Calculations on zirconium incorporated on the titanium sublattice in gamma-AlTi (25% Zr) with r2SCAN yield a mean density of states in a window of roughly ±0.4 eV centred on E_F of 0.776 states/eV per atom.
Calculations on the (010) surface of marcasite-type FeP2 in Pnnm (16.9 Å film) with HSEsol (remark: doubtful) yield a theoretical direct gap E_g,dir of 1.348 eV.
With r2SCAN, we obtain for the neutral copper vacancy in Al₂CuIr in Cmme, orthorhombic (32-atom cell, from the pure elements) a formation energy E_f of 0.7 eV.
With SevenNet-l3i5 (machine-learned potential), we obtain for Ge₂SiSn₃(11-20) surface in P3m1, trigonal (8.6 Å film, hydrogen-capped) a surface formation energy with respect to the bulk and H₂ molecules of 0.496 J m-2.
With PBEsol, we obtain for a neutral Sc vacancy in O3-NaScO2 in R-3m (28-atom cell) a total spin moment per cell of 3 μ_B and a highest spin moment of any atom of 0.216 μ_B.
Calculations on LiAg2Zn in Fm-3m with SevenNet-0 (machine-learned potential) yield an average volume per atom of 16 Å3/atom.
Calculations on the neutral aluminum vacancy (site 3 of 3) in Al₃Ga₄N₈Sc in Pm, monoclinic (32-atom cell) with PBEsol (remark: doubtful: the cell isn't fully relaxed) yield a total spin moment per cell of 3 μ_B and a highest spin moment of any atom of 0.456 μ_B.
Calculations on C₃NbTa₂(010) surface in Immm, orthorhombic (6.7 Å film) with PBEsol (remark: doubtful) yield a mean density of states in a window of roughly ±0.2 eV centred on E_F of 0.366 states/eV per atom.
With SevenNet-0 (machine-learned potential), we obtain for β-GaInO₃(100) surface (19.1 Å film) a γ_surf of 0.4 J m-2.
With PBEsol, we obtain for gold incorporated on the copper sublattice (site 1 of 3) in AgCu₅Sn₂ in Amm2, orthorhombic (5% Au) a mean density of states in a window of roughly ±0.4 eV centred on E_F of 0.261 states/eV per atom.
With PBEsol, we obtain for Al₃In(100) surface in I4/mmm, tetragonal (6.3 Å film) a theoretical bandgap of 0.0 eV.
With optB88-vdW, we obtain for an isolated sheet of Pt₃S₂Se₄ in R3, rhombohedral (1 layer) (remark: doubtful) an ionization energy of 5.9 eV.